Computed values

LDA gives the (001) surface of Ta6W5Al [Immm] (20.5 Å film) a density of states within about 0.2 eV of the Fermi energy of 0.702 states/eV per atom. MEAM (force field) predicts that Cr3Fe [R-3m] (remark: without LO-TO splitting) has a highest optical phonon frequency at Γ of 240 cm-1. SevenNet-l3i5 (machine-learned potential) predicts that monoclinic Pd5CoFe4Ni4 [Pm, No. 6] has a K_0 of 146 GPa. PBEsol predicts that trigonal FeRuSrO6 [P312, No. 149] (remark: doubtful) has a calculated E_gap of 0.00 eV. PBEsol gives the (010) surface of In4AlP2Sb3 [Cm] (6.5 Å film) a calculated minimum direct band gap of 0.473 eV. r²SCAN+SOC predicts that the cubic BiInAg(110) surface [F-43m, No. 216] (7.2 Å thick) has a WF of 4.27 eV. r²SCAN-L gives the (001) surface of V3CrMn [Cmcm] (6.1 Å film) a density of states within about 0.2 eV of the Fermi energy of 1.171 states/eV per atom. r²SCAN+SOC gives a zirconium atom occupying a tantalum lattice site (11-fold site) in triclinic Cu4Ta5Ge4 [P-1, No. 2] (on 1 of 10 sublattice sites) (remark: doubtful: it includes the strain energy of another functional's geometry) a ΔE_sub of -0.99 eV. HSE12s gives a bismuth atom occupying a germanium lattice site (site 1 of 5) in triclinic Sn4Si4C3Ge5 [P1, No. 1] (on 1 of 10 sublattice sites) a density of states within about 0.4 eV of the Fermi energy of 0.098 states/eV per atom. r²SCAN gives NbCo5Al4 [P4/mmm] a density of states within about 0.4 eV of the Fermi energy of 0.418 states/eV per atom. HSE06 gives the (001) surface of NbMoSi [Pnma] (8.0 Å film) a calculated E_gap of 0.00 eV. r²SCAN gives a silver atom occupying a strontium lattice site (site 1 of 2) in hexagonal AuSrP [P-6m2, No. 187] (on 1 of 12 sublattice sites) an a of 4.309 angstrom, a cell parameter along the c axis of 12.88 angstrom, an average distance from the dopant site to its 12 nearest neighbors of 3.320 angstrom and a volume change per atom of -0.569 %. HSE06 predicts that a film with its surfaces parallel to the (110) planes of AgFeZr4 (t ≈ 9 Å, outermost Zr atoms replaced with Ti) (remark: doubtful: this k-mesh is coarse for a metal) has a WF of 3.24 eV. SevenNet-0 (machine-learned potential) predicts that hexagonal Al3MnY3Ge2 [P-62m, No. 189] has an enthalpy of formation of -0.67 eV per atom. r²SCAN gives CuCd2GaS4 [Cm] a minimum atomic pair distance r_min of 2.284 angstrom. PET-OMat-S (machine-learned potential) gives neutral manganese on the hafnium site in cubic Mn4TiHf [F-43m, No. 216] (24-atom cell, chemical potentials of the pure elements) a formation enthalpy of 1.18 eV. SOGGA predicts that a film with its surfaces parallel to the (0001) planes of Pd4Sc3Mg2 (thickness ≈ 9 Å, indices referred to the ordered cell) has a density of states within about 0.2 eV of the Fermi energy of 0.698 states/eV per atom. WC gives monoclinic Sc2Si3Ge3 [C2/m, No. 12] a density of states within about 0.4 eV of the Fermi energy of 0.358 states/eV per atom. rMS-RPBEl predicts that hexagonal In6SrBa4 [P-6m2, No. 187] has a density of states within about 0.4 eV of the Fermi energy of 0.676 states/eV per atom. PET-MAD-S 1.6 (machine-learned potential) gives hexagonal Cu6Y2Ca [P6/mmm, No. 191] a C44 of 28.62 GPa, an isotropic Poisson ratio (VRH) of 0.350, a polycrystalline P-wave velocity of 4.286 km/s, a speed of sound (shear waves, polycrystal) of 2.061 km/s and a θ_D^el of 260.7 K. HSE06 gives the orthorhombic Ga4CoCa(001) surface [Pmma, No. 51] (13.5 Å thick) a density of states within about 0.2 eV of the Fermi energy of 0.393 states/eV per atom. PET-MAD-S 1.6 (machine-learned potential) predicts that rhombohedral AuK2Cs3As2 [R-3m, No. 166] has a lowest ω_opt(Γ) (< 0 if imaginary) of 31.11 cm-1. N12 gives hexagonal AgBa2LiP2 [P-6m2, No. 187] a harmonic mean of the directional hole effective masses of 0.180 mₑ. PBEsol gives a neutral indium vacancy in tetragonal InNiSc2 [P4/mmm, No. 123] (32-atom cell, chemical potentials of the pure elements) a formation enthalpy of 2.06 eV.